DFT results

| Crystal | Space group | Case | Functional | Remark | Result |
|---|---|---|---|---|---|
| monoclinic ZrO<sub>2</sub> | P2<sub>1</sub>/c, monoclinic | Ca<sub>Zr</sub>, net spin 1 μB at charge -1 and 0 μB at charge -2 | HSE06 hybrid DFT | one charge is never the lowest (negative U) | total mass-weighted distortion ΔQ (-1/-2) 2.46 amu^½ Å; maximum displacement of any atom between the q = -1 and q = -2 geometries 0.17 angstrom |
| hydroxylated α-Al<sub>2</sub>O<sub>3</sub>(0001) (15.3 bridging OH/nm²) | - | band of the O-H stretch of OH bonded to two Al (one mode per cell) at the reacting site after the step O-H* + MoOCl4 → O-MoOCl3* + HCl, 1.4 nm² cell | r2SCAN+rVV10 | not checked against measurements; the product may have lower forms | per-cell infrared absorption intensity for light polarized normal to the surface 11 km/mol |
| a Ga vacancy near the interface of Al2O3 on GaN(0001) | - | 1.6 Å into the GaN from interface 2, the N face, (000-1), of GaN against Al2O3, at a site bonded to 4 N | HSE06 hybrid DFT | one site in one model; not converged with the cell's size; this method missed its lab check | effective Hubbard correlation energy U of the defect at charge -2 0.64 eV |
| gas-phase dissociation Zr(MeCp)Me⁻ → ZrMe + MeCp⁻ | - | - | ωB97M-V//ωB97X-D3(BJ) | not checked against measurements; a ground state's spin is unsure | reaction energy for dissociation at 0 K 3.17 eV |
| bare W(110) | - | reaction [C2H3O2]* + Ru(tmm)(CO)3 → [C2H3O2]Ru(tmm)(CO)2* + CO (Ru(tmm)(CO)3 = tricarbonyl(trimethylenemethane)ruthenium) at a full inhibitor layer of acetic acid (bound by AcOH → C2H3O2* + ½ H2; 7.4 per nm²), less one molecule per cell,, 1.48 nm² cell | r2SCAN+rVV10 | not checked against measurements; a lower path may exist; an unconfirmed saddle | ΔE<sub>TS</sub> (vs. separated reactants) 2.13 eV; E<sub>a</sub> from the adsorbed state 2.47 eV |
| monoclinic Ga<sub>2</sub>O<sub>3</sub> | - | N<sub>O</sub>-C<sub>O</sub>, charge -1, on the O site with 3 Ga at 1.84 to 1.94 Å, atom: Ga with 1 C at 1.97 Å and 5 O at 1.97 to 2.25 Å, 2.0 Å from the defect | r2SCAN ΔSCF | such values missed their lab check, which had only other elements | Ga 2p BE shift referenced to the same crystallographic site in the pristine host -0.88 eV; Ga 2p core-level binding energy shift relative to the average over Ga sites in the perfect crystal -0.93 eV; initial-state Ga 2p binding-energy shift with respect to the corresponding site in the pristine crystal -0.59 eV; core-hole screening component of the gallium 2p XPS chemical shift vs. the same crystallographic site in the defect-free crystal -0.29 eV |
| bismuth adatom on a free-standing trigonal-prismatic (2H) WS<sub>2</sub> monolayer | - | - | dielectric-dependent range-separated hybrid r2SCAN | such values missed their lab check | E(+1/0) - E<sub>VBM</sub> 0.85 eV; E<sub>CBM</sub> - E(+1/0) 2.08 eV; (+1/0) charge transition level relative to the vacuum level -5.58 eV |
| OH-terminated amorphous SiO<sub>2</sub> (4.1 OH nm⁻²) | - | C atom (in C4H8O; bonded to 2 H and 2 C; C-C 1.51 to 1.52 Å) of reacted butanal (inserted into a surface Si-O bond), coverage 0.69 per nm² | r2SCAN on r2SCAN+rVV10 geometries | one small patch, and a learned potential made the glass; the surface is metastable, as it has a lower form; other products may be lower | ground-state Bader charge of C 0.04 e; final-state partial charge on C from Bader analysis, including the charge of the core hole -1.07 e; adsorbate Bader electron gain in the core-hole state (overstates charge transfer) 0.17 |
| pair of neutral O and Cl atoms in vacuum | - | lowest electronic state found, relative to the separate atoms | scalar-relativistic Hartree-Fock | not checked against measurements | pair potential V(r) at r = 0.1 Å 10148.0 eV; pair potential V(r) at r = 0.125 Å 7131.7 eV; pair potential V(r) at r = 0.15 Å 5275.4 eV; pair potential V(r) at r = 0.2 Å 3149.6 eV; pair potential V(r) at r = 0.25 Å 1996.2 eV; pair potential V(r) at r = 0.3 Å 1321.0 eV |
| (10-14)-oriented NiCl<sub>2</sub> surface | - | reaction Ni* + 2 Cl* + H2(g) → Ni vacancy + NiHCl(g) + HCl(g) at a top Ni atom (originally bonded to 5 Cl), 1.44 nm² cell | RPBE//r2SCAN+rVV10 | r2SCAN+rVV10 missed its lab check on which materials etch | overall reaction energy per atom removed 2.89 eV |
| low-density a-InGaZnO<sub>4</sub> (ρ = 5.53 g/cm³) | - | Zn atom (bonded to 4 O at 1.84 to 2.19 Å), defect-free, quenched sample 8 | r2SCAN with semicore states | such values missed their lab check; a learned potential made the glass | electric quadrupole interaction constant C_Q(⁶⁷Zn) -40.3 MHz |
| gas-phase reaction Nb(NtBu)(NMe2)3 → Nb(NtBu)(NMe2)2 + NMe2 | - | - | PBE0-D3(BJ) | not checked against measurements | bond dissociation enthalpy, ΔH_298 338.8 kJ mol⁻¹; reaction entropy at 298 K and 1 bar 213 J/(mol K) |